Simulation summary

crystal  space group  case  theory  remark  surface energy per unit area [J/m2]
CaPdZn  Pnma  (201) surface  DFT-r2SCAN  -  1.0
(010) Ca₃CoMnO₆ surface  C2/c, #15  -  r2SCAN+U+rVV10  -  1.4
Ga2SbP  I-42d  (211) surface  r2SCAN+rVV10  -  0.9
(110) Ba₄Al₂Te₂S₅ surface  P4/mbm, #127  -  DFT-r2SCAN  -  0.6
(100) Tl₂PbZrSe₄ surface  C2/c, #15  -  DFT-r2SCAN  -  0.2
(0001) BaCo surface  R-3m, #166  -  r2SCAN+rVV10  -  0.3
(10-11) Y₂AsO surface  R-3m, #166  -  r2SCAN+rVV10  perhaps lowered by a distortion  0.8
(21-1) AgCuF₃ surface  P2₁/c, #14  -  r2SCAN+U+rVV10  -  0.6
(110) Ag₂HgSnSe₄ surface  Pmn2₁, #31  -  r2SCAN+rVV10  -  0.3
La2O  P4/mmm  (103) surface  DFT-r2SCAN  -  0.8
(10-12) PaPt₃ surface  P6₃/mmc, #194  -  DFT-r2SCAN  -  1.7
(111) SmAgAs₂ surface  Pnma, #62  -  DFT-r2SCAN  -  1.0
Nd2Co13Ru4  R3m  (01-12) surface  DFT-r2SCAN  -  2.1
(111) Lu₆Al₂C surface  Fm-3m, #225  -  r2SCAN+rVV10  -  1.3
Sc12Cu5In  Immm  (031) surface  DFT-r2SCAN  -  1.4
(105) DyCo₂Ge₂ surface  I4/mmm, #139  -  DFT-r2SCAN  -  1.4
(101) Y₁₂Bi₃PO₂₈ surface  C2/m, #12  -  DFT-r2SCAN  -  1.0
(001) Hf₆Zr₃N surface  Cmc2₁, #36  -  DFT-r2SCAN  -  2.0
(001) CdZnSe₂ surface  P-4m2, #115  -  r2SCAN+rVV10  -  0.6
(10-1) InGaSnO₅ surface  P2/m, #10  -  DFT-r2SCAN  -  1.0
LaPdSn  P-62m  (21-31) surface  DFT-r2SCAN  -  1.1
(13-41) Ga₃VO₇ surface  R3m, #160  -  DFT-r2SCAN  -  1.0
(201) Ba₂Cu₂O₃ surface  C2/m, #12  -  DFT-r2SCAN  -  0.6
(001) beta-Sr₂SiO₄ surface  P2₁/c, #14  -  DFT-r2SCAN  -  0.9
V5Ga2C3  R-3m  (10-11) surface  DFT-r2SCAN  -  2.3
(10-1) K₄Au₈Ga surface  C2/m, #12  -  DFT-r2SCAN  -  0.5
Lu2Mo3O12  C2/c  (021) surface  DFT-r2SCAN  perhaps lowered by a distortion  0.6
(01-12) In₂Te surface  P-3m1, #164  -  r2SCAN+rVV10  -  0.4
(111) VAs surface  P6₃/mmc, #194  -  r2SCAN+rVV10  -  1.6
(110) YRu₂RhB₂ surface  Cmmm, #65  -  DFT-r2SCAN  -  2.3
(100) BaGa₄ surface  I4/mmm, #139  -  r2SCAN+rVV10  -  0.9
(110) Ba₂Ti₁₁O₂₄ surface  P-1, #2  -  DFT-r2SCAN  -  0.7